Computed values

* amorphous SiBCN containing 8 atomic percent hydrogen (modeled as Si28B24N54C8H10), one He atom, at one cell's bottleneck, in a ring of 4 Si, 5 B and 9 N atoms, centred 1.82 Å from the nearest atom of the undisturbed glass, closest contact He to H 1.91 Å, at the transition state: r²SCAN+rVV10 (remark: the glass is a bond-switching model) Bader charge of He -0.02 e, largest displacement of an atom of the glass 0.13 Å, strain energy of the glass 0.01 eV
* methyl-terminated OSG (SiCOH) with Me/Si ≈ 0.33 (Si30C10O55H30 cell), one He atom, at one cell's bottleneck, in a ring of 11 Si and 11 O atoms, centred 1.78 Å from the nearest atom of the undisturbed glass, closest contact He to H 2.09 Å, at the transition state: r²SCAN+rVV10 (remark: the glass is a bond-switching model) Bader charge of He -0.02 e, largest displacement of an atom of the glass 0.36 Å, strain energy of the glass 0.06 eV